DFT results

HSE06 on r²SCAN geometries gives an O atom (neighbours Ga at 1.87 Å (which has 3 O), In at 2.06 Å (6 O), In at 2.11 Å (6 O); 3.18 Å from the defect) at an O vacancy holding one H (charge -1; as H on metal; the missing O was bonded to 3 In and 1 Ga; nearest metals Ga at 1.6 Å, In at 1.7 Å, In at 2.3 Å, In at 2.5 Å and Ga at 3.7 Å) in amorphous In-Ga-Zn oxide (In:Ga:Zn = 3:2:1) (remark: such values missed their lab check; a learned potential made the glass; it may ionize in a larger cell; metals trap two of the electrons, and in HSE06 such forms are almost never as stable as charge +1) a ¹⁷O quadrupole coupling constant (C_Q) of 4.91 MHz and a η (EFG) of 0.25.
LAK on r²SCAN geometries predicts that an O atom (bonded to 2 In and 1 Ga at 1.82 to 2.18 Å) in low-density non-crystalline InGaZnO$_4$ (mass density 5.53 g/cm³) (sample 4, generated by quenching, no defect introduced) (remark: such values missed their lab check; a learned potential made the glass) has a ¹⁷O quadrupole coupling constant (C_Q) of 3.66 MHz.
HSE06 on r²SCAN geometries gives an O atom (bonded to 4 In; 3.84 Å from the defect) at an O vacancy holding one H (charge +1; as H on metal; the missing O was bonded to 4 In; nearest metals In at 2.2 Å, In at 2.3 Å, In at 2.5 Å, In at 2.7 Å and Zn at 2.9 Å) in amorphous In-Zn-O with In:Zn = 5:1 (remark: such values missed their lab check; a learned potential made the glass) a ¹⁷O quadrupole coupling constant (C_Q) of 2.42 MHz.
r²SCAN predicts that an O atom (bonded to 2 In, 1 Ga and 1 Zn; 3.40 Å from the defect) at interstitial H (charge -1; as a hydroxyl; nearest metals In at 2.5 Å, Zn at 2.5 Å, In at 2.9 Å, Zn at 3.0 Å and In at 3.2 Å) in amorphous 2:2:1 indium-gallium-zinc oxide (remark: such values missed their lab check; a learned potential made the glass; metals trap two of the electrons, and in HSE06 such forms are almost never as stable as charge +1; includes a lasting rearrangement of the glass; the sign means little, as η is near 1) has a ¹⁷O quadrupole coupling constant (C_Q) of 3.14 MHz and a η (EFG) of 0.91.
r²SCAN with semicore states predicts that an O atom (bonded to 1 In and 3 Zn at 1.95 to 2.14 Å) in amorphous In-Zn oxide (In:Zn = 1:3) (defect-free, quenched sample 4) (remark: such values missed their lab check; a learned potential made the glass) has a ¹⁷O quadrupole coupling constant (C_Q) of 3.14 MHz.
r²SCAN with semicore states gives an O atom (bonded to 3 In and 1 Zn at 2.10 to 2.49 Å) in amorphous 3:1:2 indium-gallium-zinc oxide (sample 3, generated by quenching, no defect introduced) (remark: such values missed their lab check; a learned potential made the glass) a ¹⁷O quadrupole coupling constant (C_Q) of 3.80 MHz.
LAK on r²SCAN geometries gives an O atom (bonded to 3 In and 1 Zn; 2.56 Å from the defect) at an O vacancy holding one H (charge -1; as H on metal; the missing O was bonded to 2 In, 1 Ga and 1 Zn; nearest metals In at 1.8 Å, In at 1.9 Å, In at 2.7 Å, In at 3.3 Å and Ga at 3.6 Å) in amorphous In-Ga-Zn oxide (In:Ga:Zn = 5:1:3) (remark: such values missed their lab check; a learned potential made the glass; it may ionize in a larger cell; metals trap two of the electrons, and in HSE06 such forms are almost never as stable as charge +1) a ¹⁷O quadrupole coupling constant (C_Q) of -1.46 MHz.
LAK on r²SCAN geometries predicts that an O atom (bonded to 4 In; 3.49 Å from the defect) at an O vacancy (charge +2; the missing O was bonded to 3 In and 1 Zn; nearest metals In at 2.4 Å, In at 2.5 Å, Zn at 2.7 Å, In at 2.9 Å and Zn at 3.1 Å) in amorphous In-Ga-Zn oxide (In:Ga:Zn = 5:1:6) (remark: such values missed their lab check; a learned potential made the glass) has a ¹⁷O quadrupole coupling constant (C_Q) of 2.21 MHz.
LAK on r²SCAN geometries predicts that an O atom (bonded to 1 In, 1 Ga and 1 Zn; 3.74 Å from the defect) at an O vacancy (charge +2; the missing O was bonded to 1 Ga and 2 Zn; nearest metals Zn at 2.0 Å, Ga at 2.1 Å, Zn at 2.3 Å, In at 3.5 Å and Ga at 3.6 Å) in amorphous 4:2:3 indium-gallium-zinc oxide (remark: such values missed their lab check; a learned potential made the glass; the sign means little, as η is near 1) has a ¹⁷O quadrupole coupling constant (C_Q) of 4.50 MHz.
LAK on r²SCAN geometries predicts that an O atom (bonded to 1 In and 2 Ga; 3.48 Å from the defect) at an O vacancy holding one H (charge +1; as H on metal; the missing O was bonded to 1 In and 2 Ga; nearest metals Ga at 1.9 Å, In at 2.5 Å, Ga at 2.9 Å, Ga at 2.9 Å and Ga at 3.3 Å) in amorphous 1:4:1 indium-gallium-zinc oxide (remark: such values missed their lab check; a learned potential made the glass) has a ¹⁷O quadrupole coupling constant (C_Q) of 3.63 MHz.
r²SCAN gives an O atom (bonded to 2 Ga and 1 Zn; 3.30 Å from the defect) at interstitial H (charge -1; as a hydroxyl; nearest metals Ga at 2.2 Å, Ga at 2.4 Å, Zn at 2.4 Å, Zn at 2.6 Å and Zn at 2.7 Å) in amorphous Ga-Zn-O with Ga:Zn = 1:1 (remark: such values missed their lab check; a learned potential made the glass; metals trap two of the electrons, and in HSE06 such forms are almost never as stable as charge +1; includes a lasting rearrangement of the glass) a ¹⁷O quadrupole coupling constant (C_Q) of -5.05 MHz and a η (EFG) of 0.86.
r²SCAN gives an O atom (bonded to 2 In and 1 Ga at 1.88 to 2.14 Å) in amorphous In-Ga oxide (In:Ga = 1:1) (defect-free, quenched sample 3) (remark: such values missed their lab check; a learned potential made the glass) a ¹⁷O quadrupole coupling constant (C_Q) of 5.64 MHz and a η (EFG) of 0.33.
LAK on r²SCAN geometries gives an O atom (bonded to 1 Ga and 3 Zn; to 1 Ga and 2 Zn without the defect; 2.72 Å from the defect) at interstitial H (charge -1; as H on metal; nearest metals Ga at 1.6 Å, Zn at 2.0 Å, Ga at 2.6 Å, Ga at 2.9 Å and Ga at 3.0 Å) in amorphous 1:3:2 indium-gallium-zinc oxide (remark: such values missed their lab check; a learned potential made the glass; usually not the lowest form at this charge) a ¹⁷O quadrupole coupling constant (C_Q) of 3.22 MHz.
HSE06 on r²SCAN geometries gives an O atom (bonded to 1 In and 3 Zn; 3.87 Å from the defect) at interstitial H (charge +1; as a hydroxyl; nearest metals Zn at 2.2 Å, Zn at 2.4 Å, Zn at 2.4 Å, Ga at 2.6 Å and Zn at 2.8 Å) in amorphous In-Ga-Zn oxide (In:Ga:Zn = 1:3:6) (remark: such values missed their lab check; a learned potential made the glass; includes a lasting rearrangement of the glass) a ¹⁷O quadrupole coupling constant (C_Q) of 2.86 MHz.
LAK on r²SCAN geometries predicts that an O atom (bonded to 2 In and 2 Zn; 3.11 Å from the defect) at interstitial H (charge -1; as a hydroxyl; nearest metals In at 2.5 Å, Zn at 2.7 Å, In at 2.8 Å, In at 2.8 Å and In at 3.1 Å) in amorphous 2:1:3 indium-gallium-zinc oxide (remark: such values missed their lab check; a learned potential made the glass; it may ionize in a larger cell; metals trap two of the electrons, and in HSE06 such forms are almost never as stable as charge +1; includes a lasting rearrangement of the glass) has a ¹⁷O quadrupole coupling constant (C_Q) of -3.17 MHz.
r²SCAN predicts that an O atom (bonded to 3 Ga; 2.88 Å from the defect) at an O vacancy (charge 0; the missing O was bonded to 3 Ga; nearest metals Ga at 1.5 Å, Ga at 1.6 Å, Ga at 2.2 Å, Ga at 3.4 Å and Ga at 3.5 Å) in Ga$_2$O$_3$ (amorphous) (remark: such values missed their lab check; a learned potential made the glass) has a ¹⁷O quadrupole coupling constant (C_Q) of 5.96 MHz and a η (EFG) of 0.20.
HSE06 on r²SCAN geometries predicts that an O atom (bonded to 1 In, 1 Ga and 1 Zn; 2.21 Å from the defect) at an O vacancy holding one H (charge +1; as H on metal; the missing O was bonded to 2 Ga and 1 Zn; nearest metals Ga at 1.8 Å, Zn at 2.1 Å, Ga at 2.3 Å, Zn at 2.9 Å and In at 3.2 Å) in amorphous In-Ga-Zn oxide (In:Ga:Zn = 2:1:2) (remark: such values missed their lab check; a learned potential made the glass) has a ¹⁷O quadrupole coupling constant (C_Q) of 4.81 MHz.
LAK on r²SCAN geometries gives an O atom (bonded to 2 In and 2 Zn; 3.64 Å from the defect) at an O vacancy (charge 0; the missing O was bonded to 1 In and 3 Zn; nearest metals In at 1.6 Å, Zn at 1.8 Å, Zn at 2.3 Å, Zn at 2.4 Å and Ga at 3.6 Å) in amorphous In-Ga-Zn oxide (In:Ga:Zn = 1:1:2) (remark: such values missed their lab check; a learned potential made the glass) a ¹⁷O quadrupole coupling constant (C_Q) of -3.23 MHz.
HSE06 on r²SCAN geometries gives an O atom (bonded to 4 Zn; 3.77 Å from the defect) at an O vacancy holding two H (charge 0; as two H on metals; the missing O was bonded to 2 In and 2 Zn; nearest metals Zn at 1.9 Å, In at 2.1 Å, In at 2.2 Å, Zn at 3.0 Å and Zn at 3.3 Å) in amorphous In-Zn-O with In:Zn = 1:2 (remark: such values missed their lab check; a learned potential made the glass) a ¹⁷O quadrupole coupling constant (C_Q) of -0.88 MHz.
HSE06 on r²SCAN geometries gives an O atom (bonded to 3 In; to 4 In without the defect; 2.84 Å from the defect) at an O vacancy holding one H (charge +1; as H on metal; the missing O was bonded to 3 In and 1 Ga; nearest metals In at 2.0 Å, Ga at 2.0 Å, In at 2.7 Å, In at 3.3 Å and Ga at 3.6 Å) in amorphous 2:1:1 indium-gallium-zinc oxide (remark: such values missed their lab check; a learned potential made the glass) a ¹⁷O quadrupole coupling constant (C_Q) of 5.22 MHz.
r²SCAN gives an O atom (bonded to 2 Ga and 2 Zn; 3.55 Å from the defect) at interstitial H (charge +1; as a hydroxyl; nearest metals Ga at 2.4 Å, Ga at 2.5 Å, Zn at 2.8 Å, Zn at 2.9 Å and Zn at 3.3 Å) in amorphous Ga-Zn-O with Ga:Zn = 2:1 (remark: such values missed their lab check; a learned potential made the glass; includes a lasting rearrangement of the glass) a ¹⁷O quadrupole coupling constant (C_Q) of 2.84 MHz and a η (EFG) of 0.72.
LAK on r²SCAN geometries gives an O atom (bonded to 4 In; 3.14 Å from the defect) at an O vacancy holding two H (charge +2; as one H on metal and a hydroxyl; the missing O was bonded to 3 In; nearest metals In at 1.8 Å, In at 2.5 Å, In at 2.7 Å, Zn at 3.3 Å and In at 3.5 Å) in amorphous 3:1:1 indium-gallium-zinc oxide (remark: such values missed their lab check; a learned potential made the glass) a ¹⁷O quadrupole coupling constant (C_Q) of 0.92 MHz.
r²SCAN gives an O atom (bonded to 3 Ga; 3.87 Å from the defect) at an O vacancy (charge +2; the missing O was bonded to 3 Ga; nearest metals Ga at 2.0 Å, Ga at 2.1 Å, Ga at 2.5 Å, In at 3.0 Å and Ga at 3.3 Å) in amorphous In-Ga oxide (In:Ga = 1:5) (remark: such values missed their lab check; a learned potential made the glass) a ¹⁷O quadrupole coupling constant (C_Q) of 6.59 MHz and a η (EFG) of 0.24.
LAK on r²SCAN geometries predicts that an O atom (bonded to 2 In, 1 Ga and 1 Zn at 1.98 to 2.15 Å) in amorphous 4:1:1 indium-gallium-zinc oxide (sample 4, generated by quenching, no defect introduced) (remark: such values missed their lab check; a learned potential made the glass) has a ¹⁷O quadrupole coupling constant (C_Q) of -2.66 MHz.
HSE06 on r²SCAN geometries gives an O atom (bonded to 3 In at 2.04 to 2.13 Å) in amorphous In-Ga oxide (In:Ga = 3:1) (defect-free, quenched sample 3) (remark: such values missed their lab check; a learned potential made the glass) a ¹⁷O quadrupole coupling constant (C_Q) of 6.07 MHz.
r²SCAN predicts that an O atom (bonded to 1 In and 2 Ga; to 1 In and 3 Ga without the defect; 3.27 Å from the defect) at interstitial H (charge +1; as a hydroxyl; nearest metals Ga at 2.6 Å, Zn at 2.6 Å, Ga at 2.6 Å, Ga at 2.9 Å and Ga at 3.3 Å) in amorphous 2:3:1 indium-gallium-zinc oxide (remark: such values missed their lab check; a learned potential made the glass) has a ¹⁷O quadrupole coupling constant (C_Q) of 4.87 MHz and a η (EFG) of 0.45.
r²SCAN gives an O atom (neighbours Ga at 1.89 Å (which has 4 O), In at 2.22 Å (5 O), In at 2.23 Å (5 O), In at 2.44 Å (6 O); 1.75 Å from the defect) at an O vacancy (charge +2; the missing O was bonded to 2 In and 1 Ga; nearest metals Ga at 2.0 Å, In at 2.0 Å, In at 2.9 Å, In at 3.4 Å and Ga at 3.5 Å) in amorphous 1:2:1 indium-gallium-zinc oxide (remark: such values missed their lab check; a learned potential made the glass; includes a lasting rearrangement of the glass) a ¹⁷O quadrupole coupling constant (C_Q) of 2.98 MHz and a η (EFG) of 0.60.